First-principles data

| Crystal | Space group | Case | Method | Average volume per atom [Å3/atom] |
|---|---|---|---|---|
| VPt4Si5 | P3m1 | +0.8% biaxial strain in the (0001) plane | SCAN+rVV10 | 16 |
| cubic Sc2Ti6N | Fm-3m, no. 225 | -1.5% axial strain in the [001] direction | r²SCAN | 17 |